Computed values

1. MgCdSnGeO6 (R3, no. 146), +1.5% equibiaxial strain in (0001): r2SCAN lattice parameter a 5.326 Å, unit cell dimension c 13.63 Å, ρ_calc 6.311 g/cm3, ⟨dNN⟩ 1.984 Å, d_min(O–first shell) 1.904 Å, largest O–ligand distance in the first coordination shell 2.084 Å
2. ordered MnSe0.5Te0.5 (P2/m, no. 10), +1.5% strain applied along the [001] axis: r2SCAN lattice parameter a 3.980 Å, cell length b 3.981 Å, unit cell dimension c 5.719 Å, ρ_calc 5.799 g/cm3, ⟨dNN⟩ 2.815 Å, d_min(Se–first shell) 2.815 Å
3. ordered In0.5Ga0.5P (Cm, no. 8), at 0.5 GPa: PBEsol lattice parameter a 6.900 Å, cell length b 11.99 Å, unit cell dimension c 6.887 Å, ρ_calc 4.561 g/cm3, ⟨dNN⟩ 2.395 Å, d_min(Ga–first shell) 2.330 Å
4. ordered Mg0.75Zn0.25S (P-6m2, no. 187): PBEsol lattice parameter a 4.220 Å, unit cell dimension c 10.57 Å, ρ_calc 2.713 g/cm3, ⟨dNN⟩ 2.437 Å
5. CoIr2RuSi4 (Pm), at 12 GPa: PBE lattice parameter a 5.554 Å, cell length b 2.929 Å, unit cell dimension c 6.288 Å, ρ_calc 10.66 g/cm3, ⟨dNN⟩ 2.351 Å, average Ru-site bond length (6 nearest neighbors) 2.397 Å
6. defect stannite ZnIn2Se4: PBE lattice parameter a 5.874 Å, unit cell dimension c 11.57 Å, ρ_calc 5.084 g/cm3, ⟨dNN⟩ 2.541 Å; vs experiment: a = 5.71, c = 11.449 Å (defect zincblende, MgIn2Te4 type); ZnIn2Se4 (defect chalcopyrite, I-4): density = 5.44 g/cm³
7. MgFe2P (Pnma): PBE lattice parameter a 6.587 Å, cell length b 6.497 Å, unit cell dimension c 4.879 Å
8. B2 RhAl (Pm-3m): PBEsol lattice parameter a 2.972 Å, ρ_calc 8.215 g/cm3, ⟨dNN⟩ 2.574 Å, d_min(Rh–first shell) 2.574 Å, largest Rh–ligand distance in the first coordination shell 2.574 Å; vs experiment: a = 2.986 Å (CsCl type), density = 8.1 g/cm³ (X-ray)
9. ordered Sn0.2Ge0.4Si0.4 (Cm, no. 8), -1% equibiaxial strain in (100): PBEsol lattice parameter a 13.45 Å, cell length b 4.022 Å, unit cell dimension c 9.860 Å, ρ_calc 4.545 g/cm3, ⟨dNN⟩ 2.422 Å, d_min(Ge–first shell) 2.406 Å
10. Eu3Co6Sn5 (Immm): PBE+U lattice parameter a 4.294 Å, cell length b 10.48 Å, unit cell dimension c 12.55 Å
11. Ba3ZrTi2O9 (P4mm, no. 99): PBEsol lattice parameter a 4.064 Å, unit cell dimension c 12.17 Å, ρ_calc 6.138 g/cm3, ⟨dNN⟩ 2.151 Å
12. Ag (I4/mmm, no. 139): PBE lattice parameter a 3.392 Å, unit cell dimension c 3.122 Å, ρ_calc 9.973 g/cm3, ⟨dNN⟩ 2.862 Å; vs experiment: Ag (cubic close-packed, Fm-3m): density = 10.5 g/cm³
13. Ga3Al2As4Sb (R3m, no. 160), +1.6% equibiaxial strain in (0001): PBEsol lattice parameter a 4.143 Å, unit cell dimension c 49.64 Å, ρ_calc 4.620 g/cm3, ⟨dNN⟩ 2.479 Å, d_min(Ga–first shell) 2.457 Å, largest Ga–ligand distance in the first coordination shell 2.643 Å
14. TiTaSi4 (F222, no. 22), +1% equibiaxial strain in (010): r2SCAN lattice parameter a 4.835 Å, cell length b 8.277 Å, unit cell dimension c 8.674 Å, ρ_calc 6.528 g/cm3, ⟨dNN⟩ 2.559 Å, d_min(Si–first shell) 2.538 Å
15. Ti2IrPdSi4 (Pm, no. 6), -3% equibiaxial strain in (001): r2SCAN lattice parameter a 4.632 Å, cell length b 3.780 Å, unit cell dimension c 6.689 Å, ρ_calc 7.301 g/cm3, ⟨dNN⟩ 2.431 Å, d_min(Si–first shell) 2.365 Å
16. rock salt BaS, at 0.5 GPa: r2SCAN lattice parameter a 6.399 Å, ρ_calc 4.295 g/cm3, ⟨dNN⟩ 3.199 Å, d_min(S–first shell) 3.199 Å, largest S–ligand distance in the first coordination shell 3.199 Å, dilatation ΔV/V -1.067 %; vs experiment: BaS (Fm-3m) at ambient pressure: density = 4.25 g/cm³; BaS (NaCl type (B1), Fm-3m) at ambient pressure: a = 6.36 Å
17. Mo3Al5 (P4/mmm): r2SCAN lattice parameter a 3.803 Å, unit cell dimension c 8.338 Å, ρ_calc 5.821 g/cm3, ⟨dNN⟩ 2.689 Å, d_min(Al–first shell) 2.689 Å, largest Al–ligand distance in the first coordination shell 2.825 Å
18. SbGa2P2As (Imm2, no. 44), -2% equibiaxial strain in (100): PBE lattice parameter a 3.960 Å, cell length b 13.83 Å, unit cell dimension c 5.065 Å, ρ_calc 4.767 g/cm3, ⟨dNN⟩ 2.437 Å, d_min(P–first shell) 2.333 Å
19. ScInAlN3 (C2/m): LDA lattice parameter a 13.37 Å, cell length b 3.137 Å, unit cell dimension c 6.195 Å, ρ_calc 5.998 g/cm3, ⟨dNN⟩ 2.082 Å, lattice angle β of the conventional cell 102.9 °
20. In2GaAlSb4 (Fmm2, no. 42), +0.75% equibiaxial strain in (001): PBE lattice parameter a 9.171 Å, cell length b 18.34 Å, unit cell dimension c 12.73 Å, ρ_calc 5.049 g/cm3, ⟨dNN⟩ 2.747 Å, d_min(Al–first shell) 2.708 Å
21. FeBiI (Pmn21, no. 31): PBEsol lattice parameter a 3.734 Å, cell length b 5.839 Å, unit cell dimension c 6.521 Å, ρ_calc 9.150 g/cm3, ⟨dNN⟩ 2.615 Å, d_min(Bi–first shell) 2.612 Å
22. Na3PS4 (P-421c): LDA lattice parameter a 6.762 Å, unit cell dimension c 6.884 Å, ρ_calc 2.408 g/cm3, ⟨dNN⟩ 2.325 Å, d_min(Na–first shell) 2.751 Å, largest Na–ligand distance in the first coordination shell 2.936 Å; vs experiment: a = 6.952, c = 7.076 Å (tetragonal); Na3PS4 (cubic, I-43m): density = 2.2 g/cm³ (approximate value)
23. InGa2Al3N6 (Cm, no. 8): r2SCAN lattice parameter a 16.69 Å, cell length b 3.191 Å, unit cell dimension c 5.193 Å, ρ_calc 5.034 g/cm3, ⟨dNN⟩ 1.913 Å, lattice angle β of the conventional cell 90.16 °
24. Sr2Ag2CTe (P-6m2, no. 187): PBEsol lattice parameter a 4.419 Å, unit cell dimension c 8.482 Å, ρ_calc 6.143 g/cm3, ⟨dNN⟩ 2.724 Å